DFT results

Task: estimate the harmonic transition-state theory on rev-vdW-DF2 result for the dissociation of adsorbed Si3H8 into adsorbed SiH3SiH2SiH2 and H on Si/Ti-terminated C54 TiSi2(131) (a < b < c setting) (remark: this method missed its lab check on barriers; it probably has a faster way to split).
Answer: log10 kf(200 °C) in s⁻¹ 13.0, log10 kf(300 °C) in s⁻¹ 13.1, log10 kf(400 °C) in s⁻¹ 13.1 and log10 of the reactive sticking probability at 300 °C 0.0

Task: estimate the r²SCAN+rVV10 result for the reaction O-H* + HfCpCl3 → O-Hf(C5H5)Cl2* + HCl (HfCpCl3 = trichloro(cyclopentadienyl)hafnium) on β-Si3N4(0001) with 6.0 OH and 6.0 NH per nm² (1.50 nm² cell) (remark: not checked against measurements; the gaseous product is hardly bound there; the slab has a lower form).
Answer: energy change of reaction from isolated reactants to adsorbed products -0.10 eV

Task: estimate the r²SCAN on r²SCAN+rVV10 geometries result for an O atom (in CHO2, which has no bond to the surface; bonded to C; accepting 2 H bonds from N; one of 2 alike) of reacted HCOOH (split into CHO2 (with no bond to the surface) and H (on N)) on AlN(0001), with NH2 on three in four of the top Al atoms and NH3 on the rest (coverage 1.00 per nm²) (remark: the slab has an unscreened polarization field; other products may be lower).
Answer: net Bader charge of the oxygen atom in the ground state -1.26 e, Bader charge on O in the core-hole state, including the charge of the hole -0.70 e, adsorbate Bader electron gain in the core-hole state (overstates charge transfer) 0.12 and initial-state ΔBE(O 1s) range across like atoms (max − min) 0.23 eV

Q: What does ωB97M-V/SMD//B3LYP-D4 give for the second transition state in the aqueous oxidation of the Si-Si bond of Si(OSiH3)(SiH3)2-SiH3 (a cluster model of silicon under its native oxide) by HO2⁻ (3 further explicit waters, etchant at 1 mol/L, multistep oxidation; at this point: Si-O forms and Si-O breaks)?
A: The Wiberg bond index of the Si–Si bond to the leaving group is 0.92, the IAO net charge q(Si) of the central atom is 0.47 e, the leaving Si atom charge (IAO) is 0.49 e and the Wiberg bond order (WBO) of the forming silicon–oxygen bond is 0.09.

Task: estimate the PBEsol + transition-state theory with r²SCAN vibrations result for the Pt vacancy on Pt-terminated I4/mmm Pt2Si(101) (ideal cut, lowest-energy termination) (remark: the same calculation in r2SCAN missed its lab check on pure metals' adatoms; this ideal face wouldn't be stable in equilibrium).
Answer: lg D_defect (D in cm²/s, 300 °C, ⊥ [010]) -11.2

Task: estimate the PBEsol on r²SCAN+rVV10 geometries result for the 180° (010) wall between ferroelectric domains of Pca21 orthorhombic Hf0.625Zr0.375O2 (wall type with unswitched tetragonal distortion and zero relative shift of the polar layers, one random distribution of the cations, 216 sites in the model) (remark: not checked against measurements).
Answer: domain wall formation energy (DWE) 361 mJ/m² and mean barrier for the wall to move one step, held flat (with oxygen staying in its cation tetrahedron) 45 mJ/m²

Task: estimate the r²SCAN on r²SCAN+rVV10 geometries result for an Al atom (bonded to 3 Cl, and to O of the surface) of intact adsorbed AlCl3 on non-crystalline SiO2 carrying 4.1 Si-CH3 terminations per nm² of surface (at a coverage of 0.69/nm²) (remark: one small patch, and a learned potential made the glass).
Answer: net Bader charge of the aluminum atom in the ground state 2.41 e, Bader charge on Al in the core-hole state, including the charge of the hole 2.64 e and adsorbate Bader electron gain in the core-hole state (overstates charge transfer) 0.14

Task: estimate the HISS + transition-state theory with a kT/h prefactor result for a Si dangling bond (backed by two Si and one O) near the interface of HfO2/SiO2 on Si(001) (0.6 Å into the Si from interface 1, the upper (001) face of Si against SiO2, total charge 0, reaction: Si• + HCl → Si-Cl + H) (remark: one path at one site in one model; the released atom ends up bonded, not free; not checked against measurements).
Answer: log10(kf/s⁻¹) with zero-point energy correction at 125 °C 7.3 and log10(kf/s⁻¹) with zero-point energy correction at 400 °C 9.8

Q: What does HSE06 give for IrBi2 (P21/c) (r2SCAN structure, axes b < a < c) (remark: without dispersion, so weakly bound layers or chains may lie too far apart; its Fermi surface is small, so slight doping could change this greatly)?
A: The ratio λ/⟨σ⟩ of mean free path to direction-averaged conductivity (constant λ) is 298 ×10⁻¹⁶ Ω m².

Q: What does harmonic transition-state theory on optB88-vdW//rev-vdW-DF2 give for Al(CH3)Br(a) → AlBr(a) + CH3(a) on the tungsten (110) surface (remark: the same calculation in rev-vdW-DF2 missed its lab check on barriers; a bond is so stretched that an adsorbate may be little more than its pieces; the barrier may be far too high, as the path may not begin at the reactant's lowest pose; no saddle, as the path falls straight to the products)?
A: The log10 kf(200 °C) in s⁻¹ is 7.4, the log10 kf(300 °C) in s⁻¹ is 8.1 and the log10 kf(400 °C) in s⁻¹ is 8.6.

Q: What does HSE06 (relaxed in HSE06) give for hydrogen interstitial defect in amorphous In-Ga-Zn oxide of metal composition In:Ga:Zn = 2:1:2 (N = 161 atoms, sample 1) (remark: a learned potential made the glass; the activation energy is too high, to judge by measurements)?
A: The long-range diffusion barrier relative to the most stable site, q = +1 is 1.23 eV.

Task: estimate the HSE06-D3(BJ)//r²SCAN+rVV10 result for the reaction Ga(N2H4)2* + 3 F* → Ga vacancy + GaF3(N2H4)2(g) at a top Ga atom (originally bonded to 3 F and 2 O) on fluorinated β-Ga2O3(010), with 11.6 F per nm² (1.37 nm² cell) (remark: not checked against measurements; a state may be metastable; the surface is metastable, as it has a lower form).
Answer: desorption energy (E_des) of the etch product 5.09 eV